copper (Fm3̄m), interstitial-substitutional B-Cl pair (Cl on the Cu site), supercell, N_sites = 108 | RPBE on rescaled r2SCAN geometries (remark: not checked against measurements; the lone B has another site of nearly the same energy) | binding energy (of the most stable configuration found, positive if they attract) 0.129 eV
single Sr atom on freestanding 1H-MoS₂ monolayer with two adjacent S vacancies in the top S layer | r2SCAN+rVV10 (remark: this method missed its lab check) | binding energy (at its deepest site, against the free atom, positive if bound) 4.39 eV | energy relative to the free atom (at the transition state for passing through) 3.56 eV | energy relative to bulk Sr (at its deepest site) -2.41 eV | energy relative to bulk Sr (at the transition state for passing through) 5.54 eV | energy relative to an adatom on the pristine sheet (at its deepest site) -2.66 eV | energy relative to an adatom on the pristine sheet (at the transition state for passing through) 5.29 eV
aluminum (Fm3̄m), pair of nitrogen and oxygen interstitials, supercell: 108 sites, separation: 2.44 Å, shared host neighbors: 2, Al neighbors: 4 for N, 4 for O | r2SCAN (remark: not checked against measurements; the interaction reaches far, so further shells and periodic images may matter) | binding energy (positive if they attract) -0.095 eV
lone Pd atom on a substrate-free pristine 1H-MoS₂ single layer | HSE06+rVV10 on r2SCAN+rVV10 geometries (remark: the same calculation in r2SCAN+rVV10 missed its lab check) | binding energy (at its deepest site, against the free atom, positive if bound) 2.15 eV
one Al atom on free-standing graphene with a single C vacancy whose 3 rim atoms are replaced by N | RPBE on r2SCAN+rVV10 geometries (remark: the same calculation in r2SCAN+rVV10 missed its lab check) | binding energy (at its deepest site, against the free atom, positive if bound) 4.78 eV | energy relative to the free atom (at the transition state for passing through) -2.71 eV | energy relative to an adatom on the pristine sheet (at its deepest site) -4.13 eV | energy relative to an adatom on the pristine sheet (at the transition state for passing through) -2.06 eV
one manganese atom on an unsupported, defect-free monolayer of 1T-TiS₂ | rev-vdW-DF2 on r2SCAN+rVV10 geometries (remark: the same calculation in r2SCAN+rVV10 missed its lab check) | binding energy (at its deepest site, against the free atom, positive if bound) 3.48 eV | energy relative to the free atom (at the transition state for passing through) -1.50 eV
iridium (Fm3̄m), N–N interstitial–interstitial complex, supercell, N_sites = 108 | r2SCAN (remark: not checked against measurements; the interaction reaches far, so further shells and periodic images may matter) | binding energy (of the most stable configuration found, positive if they attract) 0.323 eV
single Mo atom on freestanding 1H-MoS₂ monolayer with two adjacent S vacancies in the top S layer | rev-vdW-DF2 on r2SCAN+rVV10 geometries (remark: the same calculation in r2SCAN+rVV10 missed its lab check) | binding energy (at its deepest site, against the free atom, positive if bound) 4.82 eV | energy relative to the free atom (at the transition state for passing through) -2.08 eV | energy relative to an adatom on the pristine sheet (at its deepest site) -3.11 eV | energy relative to an adatom on the pristine sheet (at the transition state for passing through) -0.37 eV
single Ti atom on free-standing graphene with a V4 pore formed by removing a C atom together with its three nearest neighbours, 6 rim atoms each capped by one H | rev-vdW-DF2 on r2SCAN+rVV10 geometries (remark: the same calculation in r2SCAN+rVV10 missed its lab check) | binding energy (at its deepest site, against the free atom, positive if bound) 3.06 eV | energy relative to the free atom (at the transition state for passing through) -2.87 eV | energy relative to an adatom on the pristine sheet (at its deepest site) -1.29 eV | energy relative to an adatom on the pristine sheet (at the transition state for passing through) -1.10 eV